Formula	Space group	Case	Functional	E_vac − E_VBM [eV]
InAl2Sb3	Imm2	(100) surface, 6.7 Å film	PBEsol+D3(BJ)	4.76